Calculated properties

Within r2SCAN, Sr5Al (R32) is found to have an E_form of 0.14 eV atom⁻¹.
Cd3Mg2S3Se2 (R3m) was studied in PBEsol, where its E_form equals -0.87 eV atom⁻¹.
Zn2SeTe (P3m1) was studied in HSE06, where its E_form equals -0.71 eV atom⁻¹.
ScAsO3 (R3m, no. 160) was studied in HSE06 (remark: doubtful: it includes the strain energy of another functional's geometry), where its E_form equals -2.46 eV atom⁻¹.
Sn2GeSTe2 (P3m1, no. 156) was studied in r2SCAN, where its E_form equals -0.21 eV atom⁻¹.
Within PBEsol, Na2ScO6Cl (R-3, no. 148) is found to have an E_form of -1.14 eV atom⁻¹.
Hf2Sn2PtS10 (P-3m1, no. 164) was studied in PBEsol (remark: doubtful: it includes the strain energy of another functional's geometry), where its E_form equals -0.92 eV atom⁻¹.
Zr3Ru2NiGa3 (P-62m, no. 189) was studied in HSE06, where its E_form equals -0.74 eV atom⁻¹.
Within PBEsol, MgAgCl3 (P-31m) is found to have an E_form of -1.32 eV atom⁻¹.
Within PBEsol, Os4Al3Si (P4/mmm, no. 123) is found to have an E_form of -0.40 eV atom⁻¹.
Within PBEsol+D3(BJ), Ba2SrMg2As4 (C2/m) (remark: doubtful: it includes the strain energy of another functional's geometry) is found to have an E_form of -1.09 eV atom⁻¹.
ZrGa7 (Fm-3m) was studied in LDA, where its E_form equals -0.21 eV atom⁻¹.
Ca3Mg3Ag2Au4 (Cm, no. 8) was studied in r2SCAN, where its E_form equals -0.55 eV atom⁻¹.
Sr8Sb3As (Amm2) was studied in MACE-MPA-0 (machine-learned potential), where its E_form equals -0.84 eV atom⁻¹.
Ba2SnGe (Amm2, no. 38) was studied in MS2, where its E_form equals -0.69 eV atom⁻¹.
Sn5SeTe4 (R-3m, no. 166) was studied in r2SCAN, where its E_form equals -0.29 eV atom⁻¹.